First-principles data

interstitial Li in a-SiN:H with 20 at.% H, charge 0, mean over cells; DD-PBE0 on r²SCAN geometries (remark: not checked against measurements; the glass is a bond-switching model; charge or spin leaves the guest in some cells; the guest binds to a flaw of the glass in some cells); effective migration barrier over 10 Å, measured from the lowest site: 1.17 eV
Ir interstitial in a-Al<sub>2</sub>O<sub>3</sub>, charge 0, mean over cells; r²SCAN (remark: not checked against measurements; a learned potential made the glass; a lower path may be missing); effective migration barrier over 10 Å, measured from the lowest site: 2.93 eV
an extra Na atom in amorphous TiO2, charge +1, mean over cells; r²SCAN (remark: not checked against measurements; a learned potential made the glass); effective migration barrier over 10 Å, measured from the lowest site: 2.51 eV
an extra Co atom in amorphous CaMgSi2O6, charge 0, mean over cells; DD-PBE0 on r²SCAN geometries (remark: not checked against measurements; a learned potential made the glass; an electronic state is unsure); effective migration barrier over 10 Å, measured from the lowest site: 2.68 eV
Al interstitial in a-Y<sub>2</sub>Si<sub>2</sub>O<sub>7</sub>, charge +1, mean over cells; r²SCAN+rVV10 on r²SCAN geometries (remark: not checked against measurements; a learned potential made the glass; a lower path may be missing; charge or spin leaves the guest in some cells; an electronic state is unsure); effective migration barrier over 10 Å, measured from the lowest site: 4.26 eV
an extra Zn atom in amorphous AlN, charge 0, mean over cells; DD-PBE0 on r²SCAN geometries (remark: not checked against measurements; a learned potential made the glass; a lower path may be missing); effective migration barrier over 10 Å, measured from the lowest site: 2.94 eV
Mo interstitial in a-Si<sub>2</sub>N<sub>2</sub>O, charge +1, mean over cells; DD-PBE0 on r²SCAN geometries (remark: not checked against measurements; a learned potential made the glass; the guest binds to a flaw of the glass in some cells; an electronic state is unsure); effective migration barrier over 10 Å, measured from the lowest site: 3.17 eV
an extra Co atom in amorphous SiO2, charge +1, mean over cells; r²SCAN+rVV10 on r²SCAN geometries (remark: the same calculation in r2SCAN missed its lab check; a learned potential made the glass); effective migration barrier over 10 Å, measured from the lowest site: 0.64 eV
Mg interstitial in a-AlN, charge +2, mean over cells; r²SCAN+rVV10 on r²SCAN geometries (remark: not checked against measurements; a learned potential made the glass); effective migration barrier over 10 Å, measured from the lowest site: 2.79 eV
Ru interstitial in a-Ta<sub>3</sub>N<sub>5</sub>, charge +2, mean over cells; r²SCAN (remark: not checked against measurements; a learned potential made the glass); effective migration barrier over 10 Å, measured from the lowest site: 3.17 eV
Ru interstitial in a-InGaZnO<sub>4</sub>, charge +4, mean over cells; r²SCAN (remark: not checked against measurements; a learned potential made the glass; a lower path may be missing); effective migration barrier over 10 Å, measured from the lowest site: 4.67 eV
an extra Li atom in amorphous In2O3, charge +1, mean over cells; PBEsol on r²SCAN geometries (remark: not checked against measurements; a learned potential made the glass); effective migration barrier over 10 Å, measured from the lowest site: 1.34 eV
K interstitial in a-LaAlO<sub>3</sub>, charge +1, mean over cells; PBEsol on r²SCAN geometries (remark: not checked against measurements; a learned potential made the glass); effective migration barrier over 10 Å, measured from the lowest site: 2.66 eV
interstitial Cu in organosilicate glass (SiCOH) with a CH3/Si ratio of 2/3, charge 0, mean over cells; HSE06 on r²SCAN geometries (remark: not checked against measurements; the glass is a bond-switching model; charge or spin leaves the guest in some cells; a lower path may be missing); effective migration barrier over 10 Å, measured from the lowest site: 1.21 eV
single Mo interstitial in silicon-rich amorphous SiN:H with 13% H content, charge 0, mean over cells; r²SCAN (remark: not checked against measurements; the glass is a bond-switching model; a lower path may be missing); effective migration barrier over 10 Å, measured from the lowest site: 4.19 eV
an extra In atom in organosilicate glass (SiCOH) with one methyl group to three Si, charge +1, mean over cells; DD-PBE0 on r²SCAN geometries (remark: not checked against measurements; the glass is a bond-switching model); effective migration barrier over 10 Å, measured from the lowest site: 0.57 eV
Cu interstitial in a-GeSe, charge +1, mean over cells; DD-PBE0 on r²SCAN geometries (remark: not checked against measurements; a learned potential made the glass); effective migration barrier over 10 Å, measured from the lowest site: 0.65 eV
an extra Cu atom in borophosphosilicate glass with three B and two P to 14 Si, charge 0, mean over cells; DD-PBE0 on r²SCAN geometries (remark: not checked against measurements; the glass is a bond-switching model); effective migration barrier over 10 Å, measured from the lowest site: 1.37 eV
an extra Ba atom in hydrogenated amorphous silicon carbonitride (SiCN:H) with 39% H, charge 0, mean over cells; PBEsol on r²SCAN geometries (remark: not checked against measurements; the glass is a bond-switching model); effective migration barrier over 10 Å, measured from the lowest site: 2.32 eV
an extra Tl atom in hydrogenated amorphous silicon carbonitride (SiCN:H) with 39% H, charge +1, mean over cells; r²SCAN+rVV10 on r²SCAN geometries (remark: not checked against measurements; the glass is a bond-switching model); effective migration barrier over 10 Å, measured from the lowest site: 1.03 eV
interstitial Y in a-SiCN:H with 39 at.% H, charge +1, mean over cells; HSE06 on r²SCAN geometries (remark: not checked against measurements; the glass is a bond-switching model; a lower path may be missing); effective migration barrier over 10 Å, measured from the lowest site: 3.75 eV
an extra Co atom in amorphous Si2N2O, charge +1, mean over cells; r²SCAN+rVV10 on r²SCAN geometries (remark: not checked against measurements; a learned potential made the glass; the guest binds to a flaw of the glass in some cells); effective migration barrier over 10 Å, measured from the lowest site: 1.61 eV
an extra Co atom in amorphous Al2O3, charge +2, mean over cells; PBEsol on r²SCAN geometries (remark: not checked against measurements; a learned potential made the glass; an electronic state is unsure); effective migration barrier over 10 Å, measured from the lowest site: 2.48 eV
single La interstitial in a-C:H with 36% H content, charge 0, mean over cells; PBEsol on r²SCAN geometries (remark: not checked against measurements; the glass is a bond-switching model; charge or spin leaves the guest in some cells; a lower path may be missing); effective migration barrier over 10 Å, measured from the lowest site: 2.79 eV